Computed values

free-standing Hf0.5Zr0.5O2 slab (parent phase: polar orthorhombic Pca21, orientation: (010), cation layers: 4), polarization along the c axis, alternating Hf/Zr layers, coverage of 2 H2O per 27 Å² on each surface by HSE06 on r²SCAN+rVV10 geometries (remark: not checked against measurements; the bare film is only metastable; sensitive to the arrangement of H) → shift in bulk-based ionization potential from the bare-slab value (averaged over both surfaces) -0.46 eV